Calculated properties

Task: estimate the PBEsol result for Ga3AlIn2Sb6 [Cm] (remark: doubtful: the cells may differ in a second way, such as a distortion that only some of them made, so their differences needn't come from the stated change).
Answer: density of states within about 0.4 eV of the Fermi level 0.410 states/eV per atom